Computed values

With r²SCAN, we obtain for the C$_{\mathrm{O}}$-Mg$_{\mathrm{Hf}}$ associate in monoclinic hafnium(IV) oxide (charge +1, at a 3-fold site of O, C1 symmetry, local vibrational mode: the only one) (remark: its lab check passed, but had no case like this) a Δω$_{harm}$ (¹²C→¹³C at defect C) of -24.3 cm⁻¹.

Calculations on the N$_{\mathrm{O}}$-Si$_{\mathrm{Zr}}$ associate in monoclinic zirconium(IV) oxide (space group P2$_{1}$/c, #14) (charge +3, at a 3-fold site of O, C1 symmetry, local vibrational mode: the only one) with r²SCAN (remark: its lab check passed, but had no case like this) yield a harmonic ¹⁴N → ¹⁵N isotope shift for the defect N atom of -19.6 cm⁻¹, a harmonic vibrational frequency shift on substituting ³⁰Si for the defect's ²⁸Si of -1.1 cm⁻¹ and a ¹⁶O → ¹⁸O isotope shift of the harmonic frequency for an O atom 1.41 Å from the defect N atom of -14.1 cm⁻¹.

Calculations on the C$_{\mathrm{O}}$-Si$_{\mathrm{Hf}}$ associate in hafnium zirconate (space group Pc, #7) (polar orthorhombic phase, Hf and Zr in alternate (001) planes, charge +4, at a 4-fold site of O, C1 symmetry, local vibrational mode: the 4th highest of 5) with r²SCAN (remark: its lab check passed, but had no case like this) yield a Δω$_{harm}$ (¹²C→¹³C at defect C) of -2.9 cm⁻¹ and a harmonic vibrational frequency shift on substituting ³⁰Si for the defect's ²⁸Si of -6.8 cm⁻¹.

Calculations on the Ge$_{\mathrm{Si}}$-O$_{\mathrm{i}}$ associate in α-quartz silicon(IV) oxide (charge 0, C1 symmetry, local vibrational mode: the only one, an asymmetric O-O-Si stretch, in a phonon gap) with r²SCAN (remark: its lab check passed, but had no case like this) yield a Δω$_{harm}$ (¹⁶O → ¹⁸O at the defect O) of -27.3 cm⁻¹ and a change in harmonic vibrational wavenumber when one ¹⁶O located 1.48 Å from the defect's oxygen is replaced by ¹⁸O of -17.1 cm⁻¹.